First-principles data

PtPd3 (I4/mmm, #139) was studied in EAM (force field), where its total-energy difference E − E_Pm-3m equals -2.00 meV atom⁻¹. Within RPA@r2SCAN, RhPt3 (P4/mmm) is found to have a total-energy difference E − E_Pm-3m of 5.97 meV atom⁻¹. Ti3In (Pmmn) was studied in PET-OMat-S (machine-learned potential), where its total-energy difference E − E_Pm-3m equals 2.99 meV atom⁻¹. LuF3 (Pm-3m, #221) (relaxed from R-3c) was studied in DFT-PBEsol, where its total-energy difference E − E_Pm-3m equals 0.00 meV atom⁻¹. Within rigid-ion Morse (force field), ordered Mg0.75Zn0.25O (P4/mmm, #123) is found to have a total-energy difference E − E_Pm-3m of -0.59 meV atom⁻¹. Within RPA@r2SCAN, Cu3Ge (I4/mmm, #139) is found to have a total-energy difference E − E_Pm-3m of -2.72 meV atom⁻¹. Within BEEF-vdW, KTaO3 (Cmmm) is found to have a total-energy difference E − E_Pm-3m of 26.15 meV atom⁻¹.